Fe3Pt in Pm-3n by DFT (PBE) -> formation energy -0.1 eV/atom
O3-potassium chromium disulfide by r2SCAN meta-GGA -> formation energy -1.3 eV/atom
CsCo3Te3 in P63/m by r²SCAN+rVV10 -> formation energy -0.3 eV/atom
NaBe2BO3F2 in P63 by r2SCAN meta-GGA -> formation energy -2.9 eV/atom
Sc2OsSi2 in C2/m by r2SCAN meta-GGA -> formation energy -0.9 eV/atom
V6OsZn in Pm-3 by r2SCAN meta-GGA -> formation energy -0.2 eV/atom
Rb2C2O5 in P-1 by r2SCAN meta-GGA -> formation energy -1.7 eV/atom
RaBaTi2Se6 in Pmc21, spin polarisation off by HSEsol -> formation energy -1.7 eV/atom
LiMgN in Pnma by r²SCAN+rVV10 -> formation energy -0.8 eV/atom
Cr(BF4)F in C2 by r²SCAN+rVV10 -> formation energy -2.9 eV/atom
La2BiH3 in C2/m by HSE06 hybrid DFT -> formation energy -0.9 eV/atom
Mg2Al2SbN5 in Pna21 by r²SCAN+rVV10 -> formation energy -1.0 eV/atom